Computed values

## Ag4BaIn4 (space group #137)
r²SCAN results
Fermi-level density of states: 0.41 per eV per atom

## C2Ga2Mo3Ti (space group #156)
r²SCAN results
⟨ε_2^inter⟩ (800–2500 nm): 32

## NiO2Rh (space group #47)
r²SCAN+U results
NN Ni–O separation: 1.86 Å
NN Rh–O separation: 2.02 Å

## BiCm3O3 (space group C2/m)
r²SCAN shifted to the HSE06 gap results
RI (λ = 589 nm, close to the ac-plane normal): 3.33
index of refraction at 14° to the a-axis for a wavelength of 589 nm: 3.42
refractive index at 589 nm at 42° to the c axis: 4.29

## CeRb2S4Sr (space group #10)
r²SCAN+rVV10 results
n(Rb 4p) per atom summed over filled states: 6.0
occupied Rb 4p band center relative to the valence band maximum: -10.07 eV
n(Ce 5d) per atom summed over filled states: 2.1
n(Ce 4f) per atom summed over filled states: 1.0
occupied Ce 4f band center relative to the valence band maximum: -0.68 eV
n(S 3p) per atom summed over filled states: 5.0

## TiPd2Au2 (space group P21/m)
r²SCAN results
average Bader charge of Ti: 1.61 e
average Bader charge of Pd: -0.36 e
average Bader charge of Au: -0.45 e

## LiAlCr4Te8 (space group F-43m)
r²SCAN+rVV10 shifted to the HSE06 gap results
coefficient of direct absorption for 589 nm light: 31 per μm
limiting efficiency of a 0.5-micrometre-thick solar cell based on the direct absorption spectrum: 9.7 %

## BaO8TaV2 (space group #1)
r²SCAN+U results
44 component of the elastic stiffness tensor in Voigt notation: 33.6 GPa
55 component of the elastic stiffness tensor in Voigt notation: 17.9 GPa
66 component of the elastic stiffness tensor in Voigt notation: 16.6 GPa
14 component of the elastic stiffness tensor in Voigt notation: -8.2 GPa
15 component of the elastic stiffness tensor in Voigt notation: -4.1 GPa
16 component of the elastic stiffness tensor in Voigt notation: 5.2 GPa

## Ag5F (space group Cmmm)
r²SCAN results
orbital-resolved DOS at E_F for Ag 4d (eV⁻¹ per Ag atom): 0.041
orbital-resolved DOS at E_F for F 2p (eV⁻¹ per F atom): 0.086

## MoO6TiZr (space group #7)
r²SCAN+U results
E_form: -3.0 eV per atom

## Cu8GaZn2 (space group #71)
r²SCAN results
absorption cross section per particle volume (C_abs/V) for a small sphere immersed in water, 400 to 700 nm: 28 μm²/μm³
absorption cross section per particle volume (C_abs/V) for a small sphere immersed in water, 700 to 1350 nm: 1.1 μm²/μm³

## Ti3Zn4 (space group #148)
r²SCAN results
absorption cross section per particle volume (C_abs/V) for a small sphere immersed in water, 400 to 700 nm: 16 μm²/μm³
absorption cross section per particle volume (C_abs/V) for a small sphere immersed in water, 700 to 1350 nm: 4.6 μm²/μm³

## IrO8S2 (space group #12)
r²SCAN+rVV10 shifted to the HSE06 gap results
computed E_onset − E_g: 0.65 eV
direct absorption onset at α = 10 μm⁻¹: 2.38 eV
coefficient of direct absorption for 589 nm light: 0.11 per μm
limiting efficiency of a 0.5-micrometre-thick solar cell based on the direct absorption spectrum: 13.0 %

## Al2Pd3Sc3 (space group #193)
r²SCAN results
cell volume per atom: 18 Å3/atom

## Cl6LaRbTl2 (space group #146)
HSE results
computed bandgap energy: 5.2 eV

## Ca2Cu2Zn3 (space group #12)
r²SCAN results
interband ε_2 at 3 eV: 6.3
interband ε_2 at 5 eV: 4.1

## Pt3Sc4Zn (space group #166)
r²SCAN results
resistivity–mean free path product along the worst axis: 14.5 ×10⁻¹⁶ Ω m²

## Au4Bi5Mg (space group #12)
r²SCAN+rVV10 results
V_zz(Mg): 1.16 ×10²¹ V/m²
Mg-site field-gradient asymmetry parameter: 0.64
magnitude of the Mg quadrupole coupling constant: 5.56 MHz
highest nuclear quadrupole resonance frequency of magnesium: 1.56 MHz

## AgSiSr2 (space group #11)
r²SCAN results
reflection dip wavelength λ_dip: 490 nm
R_min at the reflectivity dip: 38 %

## IrNb4Rh5 (space group #2)
r²SCAN results
plasma frequency ω_p: 3.77 eV
RMS Fermi velocity: 3.43 ×10⁵ m/s
product of electrical resistivity ρ and carrier mean free path λ: 13.3 ×10⁻¹⁶ Ω m²
minimum unscreened plasma frequency: 3.36 eV
largest principal plasma frequency: 4.26 eV
resistivity–mean free path product along the best axis: 10.7 ×10⁻¹⁶ Ω m²

## LaFe2SiC (space group Cmcm)
r²SCAN results
cell volume per atom: 15 Å3/atom

## CuMg4Rh2 (space group #166)
r²SCAN results
reflectance at 450 nm: 58 %
reflectance at 550 nm: 63 %
reflectance at 633 nm: 66 %
reflectance at 650 nm: 66 %

## Bi2MgSn (space group #122)
r²SCAN+rVV10 results
N(E_F) with SOC: 0.03 per eV per atom

## C7H10N2 (space group P21/c)
r²SCAN+rVV10 results
44 component of the elastic stiffness tensor in Voigt notation: 13.4 GPa
55 component of the elastic stiffness tensor in Voigt notation: 3.0 GPa
66 component of the elastic stiffness tensor in Voigt notation: 7.2 GPa
15 component of the elastic stiffness tensor in Voigt notation: 1.3 GPa
25 component of the elastic stiffness tensor in Voigt notation: -2.1 GPa
35 component of the elastic stiffness tensor in Voigt notation: -0.1 GPa